Crystal, Space group, System, Method, Remark, Electron work function [eV]
(11-20)-oriented Al2Cu3Co2 surface, R3m, 5.2 Å thick, r²SCAN, -, 4.22
(010)-oriented AgAu5Sc6 surface, Cmmm, 14.3 Å thick, HSE, -, 3.71
SnNbSe4, C2/m, "isolated sheet, 1 monolayer", optB88-vdW, -, 5.80
CV2, Pbcn, "(110) surface, 7.1 Å film", GGA-PBEsol, -, 3.19
Zr2CSi, Pmn21, "(100) surface, 4.8 Å film", TM, -, 3.47
PtPS, P213, "(001) surface, 8.7 Å film", MS-B86bl, -, 5.18
(010)-oriented VTi2Si2Ge surface, Cmmm, 12.8 Å thick, GGA-PBEsol, -, 3.89
(11-20)-oriented Y2TeSe surface, P63/mmc, 10.2 Å thick, r²SCAN, -, 2.80
(100)-oriented Al5NiCo2 surface, I4mm, 7.9 Å thick, HSE12, -, 4.64
(100)-oriented Zn2PdLaSi surface, Imm2, 8.5 Å thick, r2SCAN+SOC, -, 3.36
(11-20)-oriented AgAuSr surface, P-6m2, 11.8 Å thick, LDA, -, 3.33
(010)-oriented AlIn2F6 surface, C2/m, 10.8 Å thick, LDA, doubtful, 6.09
Ti2CoSe4, -, "slab model of the (110) surface, t ≈ 10 Å, outermost Se atoms replaced with S", r²SCAN, doubtful, 4.76
(11-20)-oriented Y4ZnC2Bi surface, P-6m2, 3.6 Å thick, r²SCAN, -, 2.35
Cu4Ni, -, "slab model of the (110) surface, t_film ≈ 8 Å, surface ∥ parent {210}_cubic, outermost Cu → Ir", vdW-DF-cx, -, 4.68
Mg5TiIr6, Immm, "(001) surface, 19.5 Å film", r2SCAN+D3(BJ), -, 4.18
YAu2In, -, "(110) film, about 7 Å thick, with Hg for the outermost Au", v2-sregTM, -, 4.28
(110)-oriented CuZr2Hf surface, P4/mmm, 11.1 Å thick, GGA-PBEsol, -, 3.91
(10-10)-oriented MoTaN2 surface, P-3m1, 12.4 Å thick, HSE, -, 4.17
CuNb2O6 (copper niobate), -, "slab model of the (100) surface, film thickness ~11 Å, plane indexed on the ordered lattice, Se replacing the outermost O atoms", N12, -, 5.10
Mg3Sc3Pd2Au, -, "(10-10) film, about 12 Å thick (on the ordered crystal's own axes), with In for the outermost Mg", GGA-PBEsol, -, 3.79
Sc2Mn2Ga2C, C2/m, "(010) surface, 4.9 Å film", GGA-PBEsol, -, 3.69
Y3C, -, "slab model of the (11-20) surface, with a thickness of about 7 Å", r²SCAN, -, 2.84
(11-20)-oriented GaNiLa surface, P63/mmc, 4.3 Å thick, r²SCAN, -, 3.52
(11-20)-oriented AlZnCu2Sc4 surface, R-3m, 7.0 Å thick, r2SCAN+rVV10, -, 3.97
(110)-oriented PdRhScMg surface, F-43m, 6.7 Å thick, GGA-PBEsol, -, 4.08
HfAuCuIn, -, "(110) film, about 9 Å thick, with Ag for the outermost Cu", HSE, -, 4.69
(0001)-oriented Cu3Au2 surface, R-3m, 14.3 Å thick, r2SCAN+rVV10, -, 4.64
GeSbTe3, R3m, "sheet, 2 layers", r²SCAN, doubtful, 4.94
(110)-oriented Pt2YMg surface, P4/mmm, 9.8 Å thick, HSE12+SOC, -, 3.72
(010)-oriented Pt2Mg5Ba surface, Immm, 12.2 Å thick, vdW-DF-C09, -, 2.52
(110)-oriented Ba3O surface, Cmme, 12.0 Å thick, TM, -, 2.17